Computed values

According to MACE-MPA-0 (machine-learned potential), a neutral vacancy on the Zn sublattice in Gd2ZnO4 in C2/m (28-atom supercell, referenced to the pure elements) has a defect formation enthalpy ΔHf of 3.5 eV. According to DFT-PBEsol, a neutral vacancy on the Sn sublattice in Sc3Ir2CoSn3 in P-62m (27-atom supercell, referenced to the pure elements) has a defect formation enthalpy ΔHf of 3.0 eV. According to hybrid DFT (HSE06), a neutral vacancy on the Hf sublattice (12-fold site) in Hf3Cu6Ga5 in C2/m (28-atom supercell, referenced to the pure elements) (remark: doubtful: it includes the strain energy of another functional's geometry) has a defect formation enthalpy ΔHf of 3.0 eV. At the SG4 level, a neutral Mo vacancy (next to 6 Mo and 6 Pt) in Mo5Pt4 in I4/mmm (27-atom cell, Mo-rich) (remark: doubtful: it includes the strain energy of another functional's geometry) shows a defect formation enthalpy ΔHf of 2.8 eV. According to hybrid DFT (HSE06), a neutral vacancy on the In sublattice (site 2 of 7) in In7PAsSb5 in P1 (28-atom supercell, referenced to the pure elements) (remark: doubtful: it includes the strain energy of another functional's geometry) has a defect formation enthalpy ΔHf of 3.2 eV. According to r²SCAN+rVV10, a neutral vacancy on the Ge sublattice (6-fold site) in Pt2NiGe4 in R-3m (28-atom supercell, referenced to the pure elements) has a defect formation enthalpy ΔHf of 1.8 eV. At the DFT-PBEsol level, a neutral Sb vacancy (site 2 of 4) in InGa4AlSb6 in Cm (36-atom cell, from the pure elements) (remark: doubtful) shows a defect formation enthalpy ΔHf of 2.8 eV. According to DFT (r2SCAN), a neutral Ga vacancy (5-fold site) in SrRhGa6 in P4/mmm (32-atom cell, from the pure elements) has a defect formation enthalpy ΔHf of 1.3 eV.